Simulation summary

| Crystal | Space group | measured | Method | Remark | Result |
|---|---|---|---|---|---|
| orthorhombic Li₂FeCrO₄ | Imma | - | DFT-PBE | - | largest atomic moment 3.63 μB; magnetisation 0.00 T; lead of parallel spins over the best other order -64 meV per magnetic atom |
| tetragonal NiRhP | P4/nmm | - | PBEsol, harmonic | - | lowest optical phonon at Γ (negative if imaginary) by PBEsol 105 cm⁻¹; highest phonon at Γ without the LO shift by PBEsol 479 cm⁻¹; lowest phonon among the waves that double the cell (negative if imaginary) by PBEsol 58 cm⁻¹; most imaginary phonon (negative, or 0 if there is none) by PBEsol 0 cm⁻¹; top of the phonon spectrum by PBEsol 484 cm⁻¹; mean phonon frequency by PBEsol 237 cm⁻¹ |
| hexagonal ThCo₅ | P6/mmm | - | DFT (r2SCAN) | - | density 10.31 g/cm³; cohesive energy 4.96 eV/atom |
| Mn2Au | P6222 | - | DFT (r2SCAN) | - | density 10.81 g/cm³; cohesive energy 3.59 eV/atom; states at Fermi level 0.333 per eV per atom |
| zabuyelite (Li₂CO₃) | C2/c | formation enthalpy = -1215.9 kJ/mol (298 K) | r2SCAN0 | - | energy of formation -2.06 eV per atom |
| triclinic CH₄O₂Se | P1̄ | - | revPBE+D3 | - | calculated band gap 3.89 eV |
| Sr4NiTaO8 | Imma | - | r2SCAN+U | the magnetic order is undecided | net moment 0.07 μB per atom |
| tetragonal Cs₃LaI₆ | P4₂/m | - | r2SCAN+rVV10 | - | bulk modulus 13 GPa |
| rhombohedral Ta₄ReRu₃ | R3̄m | - | DFT-PBE | - | bulk modulus 258 GPa |
| rhombohedral LiY₂CuSe₄ | R3̄m | - | DFT (r2SCAN) | - | density 5.07 g/cm³; energy above competing phases 21 meV/atom; cohesive energy 4.66 eV/atom |
| monoclinic Mg₃Co₅Ni₄B₆ | P2 | - | DFT (r2SCAN) | - | calculated band gap 0.00 eV |
| orthorhombic HfGeTe₄ | Cmc2₁ | - | DFT-PBE | - | energy of formation -0.46 eV per atom |